Compound & Symmetry & System & Functional & Remark & Result \\
\hline
GeS2 & P42/nmc & Cd substituting for Ge, 1 in 8 & r2SCAN+D3(BJ) & - & lattice constant a 3.480 Å; lattice constant c 11.15 Å; mean distance from the doped site to its 4 nearest neighbours 2.453 Å; change in volume per atom 1.965 % \\
TaMo & P4/nmm & - & r2SCAN & - & lattice constant a 3.209 Å; lattice constant c 12.96 Å; density 13.79 g/cm³; mean distance to the nearest neighbour 2.752 Å; shortest distance between two atoms 2.711 Å \\
hexagonal RhIrTa & P6$_{3}$/mmc, #194 & - & r2SCAN & - & lattice constant a 4.390 Å; lattice constant c 5.458 Å \\
cubic Laves phase Co$_{2}$Hf & - & Ni on the Co site, 1 of 16 replaced & r2SCAN & - & lattice constant a 6.874 Å; mean distance from the doped site to its 6 nearest neighbours 2.448 Å; change in volume per atom -0.188 % \\
LaY3As4 & Cmmm & - & r2SCAN & - & lattice constant a 8.375 Å; lattice constant b 11.84 Å; lattice constant c 4.189 Å \\
tetragonal BiNiY & I$\bar{4}$m2, #119 & Se on the Bi site, 1-in-8 doping, with +2% equibiaxial strain parallel to (001) & PBEsol & - & lattice constant a 4.609 Å; lattice constant c 6.281 Å; mean distance from the doped site to its 4 nearest neighbours 2.796 Å; change in volume per atom -0.824 % \\
Ta3AlC2 & P63/mmc & Hg substituting for Al, 25% Hg & r2SCAN & - & lattice constant a 3.100 Å; lattice constant c 19.32 Å; mean distance from the doped site to its 12 nearest neighbours 3.064 Å; change in volume per atom 1.477 % \\
tetragonal Co$_{8}$Cr & I4/mmm, #139 & Zn on the Co site (next to 11 Co and 1 Cr), 1 of 24 replaced & r2SCAN & doubtful: the cells may be in different spin or electronic states, so their differences needn't come from the stated change & lattice constant a 7.532 Å; lattice constant c 3.548 Å; mean distance from the doped site to its 12 nearest neighbours 2.537 Å; change in volume per atom 0.153 % \\
monoclinic AlIn$_{5}$As$_{6}$ & C2, #5 & Zn on the Al site, 1 of 4 replaced & r2SCAN & - & lattice constant a 6.036 Å; lattice constant b 18.07 Å; lattice constant c 6.028 Å; mean distance from the doped site to its 4 nearest neighbours 2.474 Å; change in volume per atom -0.095 % \\
monoclinic Ga$_{4}$In$_{3}$PAs$_{6}$ & Cm, #8 & Si on the Ga site (site 3 of 4), 1 of 12 replaced & r2SCAN & - & lattice constant a 7.146 Å; lattice constant b 4.137 Å; lattice constant c 23.71 Å; mean distance from the doped site to its 4 nearest neighbours 2.426 Å; change in volume per atom 0.402 % \\
TiSi5C6 & R3 & Nb substituting for Ti, 1 in 4 & r2SCAN & - & lattice constant a 5.454 Å; lattice constant c 15.10 Å; mean distance from the doped site to its 4 nearest neighbours 2.073 Å; change in volume per atom 0.316 % \\
tetragonal Nb$_{2}$Sr$_{3}$O$_{7}$ & I4/mmm, #139 & - & r2SCAN & - & lattice constant a 4.022 Å; lattice constant c 20.74 Å \\
HfTaNb$_2$S$_8$ & - & free-standing 2D crystal & r2SCAN & - & lattice constant a 3.451 Å; lattice constant b 11.96 Å; height between the outermost atoms 3.109 Å \\
half-Heusler LuPtSb & F-43m & As substituting for Sb, 1 in 8 & r2SCAN & - & lattice constant a 6.473 Å; mean distance from the doped site to its 4 nearest neighbours 2.802 Å; change in volume per atom -0.895 % \\
trigonal Zn$_{4}$Mg$_{2}$SSe$_{5}$ & P3m1, #156 & Al on the Zn site (site 4 of 4), 6.25% Al substitution & r2SCAN & - & lattice constant a 4.045 Å; lattice constant c 19.88 Å; mean distance from the doped site to its 4 nearest neighbours 2.429 Å; change in volume per atom 0.622 % \\
tetragonal PdWNb$_{6}$ & I4/mmm, #139 & Zr on the Nb site (next to 12 Nb, 1 Pd and 1 W), 1 of 24 replaced & r2SCAN & - & lattice constant a 4.612 Å; lattice constant c 13.14 Å; mean distance from the doped site to its 14 nearest neighbours 3.053 Å; change in volume per atom 0.686 % \\